Calculated properties

compound	system	method	remark	IR band intensity per simulation cell (electric field along the surface normal) [km/mol]
amorphous SiO$_{2}$ with a surface OH density of 4.1 nm⁻²	band of the O-H stretch of hydrogen-bonded OH bonded to Si (the higher in wavenumber of 2 such; one mode per cell) at the reacting site before the step O-H* + O-MoCl4* → (O)2MoCl3* + HCl (earlier: MoCl5 binds at O-H and loses Cl as HCl), 1.5 nm² cell	r2SCAN+rVV10	not checked against measurements; one small patch, and a learned potential made the glass	3.5
pristine W(110) slab	band of the up-and-down vibration of H bonded to three W (mixed with the in-plane vibration of H bonded to three W; 2 modes per cell) at the reacting site after the step H2 → H* + H* (H2 dissociates at a bond to H), 1.1 nm² cell	DFT-PBEsol	not checked against measurements; the product may have lower forms	0.1
β-Si$_{3}$N$_{4}$(0001) (NH$_{2}$: 6.0 nm⁻², NH: 6.0 nm⁻²)	band of the symmetric N-H stretch of weakly hydrogen-bonded NH2 bonded to Hf and Si (one mode per cell) at the reacting site before the step N-Hf(NH2)(NEtMe)2* + NH3 → N-Hf(NH2)2(NEtMe)* + HNEtMe (earlier: Hf(NEtMe)4 binds at N-H and loses NEtMe as HNEtMe, then NH3 replaces the grafted group's NEtMe with NH2, releasing HNEtMe), 1.5 nm² cell	r2SCAN+rVV10	not checked against measurements	0.1
clean Si(001)-2×1	band of the twist of GeH2 bonded to two Ge (one mode per cell) at the reacting site after the step Ge2H6(g) → Ge2H5* + H* (at the two atoms of one dimer (bare Si and bare Ge)), 2.4 nm² cell	DFT-PBEsol	not checked against measurements; the product may have lower forms	0.6
O/Mo(110) (2×1), 0.5 ML in threefold hollow sites	band of the symmetric N-C stretch of CH3 bonded to N (one mode per cell) at the reacting site after the step SiMe3(NMe2) → SiMe3* + NMe2*, 1.1 nm² cell	DFT-PBEsol	not checked against measurements; the product may have lower forms	8.6
hydroxylated monoclinic HfO2(-111), with 2.3 terminal OH and 2.3 bridging OH per nm²	band of the Hf-O stretch of O bonded to Hf and Mo (mixed with the antisymmetric Hf-O stretch of O bonded to three Hf and Mo; the higher in wavenumber of 2 such; 2 modes per cell) at the reacting site after the step O-H* + O-MoO2Cl* → (O)2MoO2* + HCl (earlier: MoO2Cl2 binds at O-H and loses Cl as HCl), 1.3 nm² cell	r2SCAN+rVV10	not checked against measurements; other bonds also changed, which the equation doesn't show; the product may have lower forms; less sure, as it couples to atoms that were held	19
amorphous InGaZnO$_{4}$ with a surface OH density of 6.9 nm⁻²	band of the Ga-O stretch of O bonded to Ga and Mo (mixed with the Mo-O stretch of O bonded to Ga and Mo; one mode per cell) at the reacting site after the step O-MoO2Cl* + H2O → O-MoO2(OH)* + HCl (earlier: MoO2Cl2 binds at O-H and loses Cl as HCl), 1.2 nm² cell	DFT-PBEsol	not checked against measurements; one small patch, and a learned potential made the glass; the product may have lower forms	19
pristine Ir(111) slab	band of the rock of CH3 bonded to Si (the 3rd highest in wavenumber of 3 such; one mode per cell) at the reacting site after the step SiHMe3 → SiMe3* + H*, 1.0 nm² cell	DFT-PBEsol	not checked against measurements; the product may have lower forms	0.0
pristine Al(111) slab	band of the antisymmetric deformation of CH3 bonded to C (5 modes per cell) at the reacting site after the step Ru(dmbd)(CO)3 → Ru(dmbd)(CO)2* + CO* (dmbd = 2,3-dimethylbutadiene), 1.1 nm² cell	rev-vdW-DF2	not checked against measurements; the product may have lower forms	11
pristine Ta(110) slab	band of the bend of CH bonded to two C and Ru (the 5th highest in wavenumber of 6 such; 2 modes per cell) at the reacting site after the step RuCp2 → Ru(C5H5)* + C5H5*, 1.2 nm² cell	DFT-PBEsol	not checked against measurements; the product may have lower forms	0.5
(0001)-oriented α-Al$_{2}$O$_{3}$ with a hydroxylated surface (15.3 bridging OH sites/nm²)	band of the O-H stretch of hydrogen-bonded OH bonded to two Al (one mode per cell) at the reacting site after the step O-H* + HfCl4 → O-HfCl3* + HCl, 1.4 nm² cell	DFT-PBEsol	not checked against measurements; the product may have lower forms	80
bare Ru(0001)	band of the umbrella of CH3 bonded to N (mixed with the antisymmetric deformation of CH3 bonded to N; 7 modes per cell) at the reacting site after the step Ti(NMe2)4 → Ti(NMe2)3* + NMe2*, 1.0 nm² cell	r2SCAN+rVV10	not checked against measurements; the product may have lower forms	2.9
bare AlN(10$\bar{1}$0) surface	band of the antisymmetric N-C stretch of CH3 bonded to N (mixed with the rock of CH3 bonded to N; the 3rd highest in wavenumber of 3 such; 2 modes per cell) at the reacting site after the step Hf(NMe2)4 → Hf(NMe2)3* + NMe2*, 0.9 nm² cell	r2SCAN+rVV10	not checked against measurements; the product may have lower forms	0.1
Ge(100)-(2×1):H,SH (one of each per dimer, SH at the same end of every dimer in a row)	band of the symmetric C-H stretch of CH3 bonded to N (6 modes per cell) at the reacting site after the step S-H* + Hf(NMe2)4 → S-Hf(NMe2)3* + HNMe2, 1.3 nm² cell	DFT-PBEsol	not checked against measurements; the product may have lower forms	76
pristine Rh(111) slab	band of the antisymmetric deformation of CH3 bonded to Al and Rh (mixed with the antisymmetric deformation of CH3 bonded to Al; the higher in wavenumber of 2 such; one mode per cell) at the reacting site before the step Cl* + AlMe2* → AlMe2Cl (earlier: AlMe2Cl monomer dissociates at its bond to Cl), 1.0 nm² cell	rev-vdW-DF2	not checked against measurements	0.0